Calculated properties

Q: What does PET-MAD-S 1.6 (machine-learned potential) give for the (010) BiCl4Tl surface [Cmmm] (20.2 Å film)?
A: The specific surface energy is 0.0 J/m2.

Q: What does DFT-PBE give for a gallium atom occupying a tin lattice site (GaSn) in C15b Cu4MgSn (1 in 4)?
A: The energy of substitution is 0.2 eV.